PET-OMat-S (machine-learned potential) gives Ca2NiZn2 in Immm a softest optical mode frequency at q = 0 (negative if unstable) of 54.90 cm^-1.

r2SCAN+D3(BJ) gives CCl3F3Si in C2/m (at 1 GPa) a softest optical mode frequency at q = 0 (negative if unstable) of 21.24 cm^-1.

PET-OMat-S (machine-learned potential) predicts that YAu4In in Cmmm has a softest optical mode frequency at q = 0 (negative if unstable) of -43.46 cm^-1.

MACE-MPA-0 (machine-learned potential) gives Fe8Ag in I4/mmm a softest optical mode frequency at q = 0 (negative if unstable) of 96.87 cm^-1.

SevenNet-l3i5 (machine-learned potential) gives Mo4Cr3WMn4Si4 in P-43m a softest optical mode frequency at q = 0 (negative if unstable) of 54.05 cm^-1.

MACE-MPA-0 (machine-learned potential) gives Ni2Pd in P2/m a softest optical mode frequency at q = 0 (negative if unstable) of 73.01 cm^-1.

PET-OMat-S (machine-learned potential) predicts that ordered In₀.₈Al₀.₂As in Cm has a softest optical mode frequency at q = 0 (negative if unstable) of 49.51 cm^-1.

PET-OMat-S (machine-learned potential) predicts that Cu₃Te₂ in Cmcm has a softest optical mode frequency at q = 0 (negative if unstable) of -52.57 cm^-1.